Simulation summary

crystal, space group, system, functional, remark, result
tetragonal PbSiGe6, I-4, +3% biaxial strain in the (001) plane, PET-OMAD-S (machine-learned potential), without LO-TO splitting, top optical phonon 332 cm-1
monoclinic ordered AlCuSTe0.5Se0.5, Cm, -, HSE06, -, energy of formation -0.64 eV/atom